With RPBE ΔSCF on r²SCAN+rVV10 geometries, we obtain for a surface Pt atom (bonded to 9 Pt, and to C of the adsorbate; 0.2 Å above the adsorbate-free surface's top heavy atom; one of 2 alike) beside reacted AlEt3 (split into C2H5Al (on Pt) and 2 × C2H5 (on Pt)) on adsorbate-free Pt(111) (surface concentration Γ = 0.94 nm⁻²) (remark: its lab check passed, but had no case like this; other products may be lower) a core-level Pt 4f7/2 binding energy (from the Fermi level, calibrated to one measured line) of 71.44 eV and a core-level Pt 4f7/2 binding-energy shift (relative to the substrate's own line) of 0.38 eV.